{"formula": "FrCa(CO3)F", "sg": "P-62m", "xc": "r²SCAN + SOC", "spin splitting ΔEVB [meV]": 0.00, "conduction-band spin splitting Δc [meV]": 0.00}
{"formula": "Ba4AsPO", "sg": "Cmcm, #63", "xc": "r²SCAN + SOC", "spin splitting ΔEVB [meV]": 0.00, "spin-splitting coefficient αVB [eV Å]": 0.00, "conduction-band spin splitting Δc [meV]": 0.00, "SOC-induced spin-splitting parameter α (conduction band) [eV Å]": 0.00}
{"formula": "SrGa2B2O7", "sg": "Cmcm", "xc": "r²SCAN + SOC", "spin splitting ΔEVB [meV]": 0.00, "spin-splitting coefficient αVB [eV Å]": 0.00, "conduction-band spin splitting Δc [meV]": 0.00, "SOC-induced spin-splitting parameter α (conduction band) [eV Å]": 0.00}
{"formula": "zinc uranate", "sg": "Cmmm, #65", "xc": "r²SCAN + SOC", "spin splitting ΔEVB [meV]": 0.00, "spin-splitting coefficient αVB [eV Å]": 0.00, "conduction-band spin splitting Δc [meV]": 0.00, "SOC-induced spin-splitting parameter α (conduction band) [eV Å]": 0.00}
{"formula": "KYO2", "sg": "P63/mmc", "xc": "r²SCAN + SOC", "spin splitting ΔEVB [meV]": 0.00, "spin-splitting coefficient αVB [eV Å]": 0.00, "conduction-band spin splitting Δc [meV]": 0.00, "SOC-induced spin-splitting parameter α (conduction band) [eV Å]": 0.00}
{"formula": "C11H12AgBrN2", "sg": "P-1, #2", "xc": "r²SCAN + SOC", "spin splitting ΔEVB [meV]": 0.00, "spin-splitting coefficient αVB [eV Å]": 0.00, "conduction-band spin splitting Δc [meV]": 0.00, "SOC-induced spin-splitting parameter α (conduction band) [eV Å]": 0.00}
{"formula": "RaSn2O2(OH)2", "sg": "P21/m, #11", "xc": "r²SCAN + SOC", "spin splitting ΔEVB [meV]": 0.00, "spin-splitting coefficient αVB [eV Å]": 0.00, "conduction-band spin splitting Δc [meV]": 0.00, "SOC-induced spin-splitting parameter α (conduction band) [eV Å]": 0.00}
{"formula": "antimony arsenide", "sg": "P213, #198", "xc": "r²SCAN + SOC", "spin splitting ΔEVB [meV]": 5, "conduction-band spin splitting Δc [meV]": 41}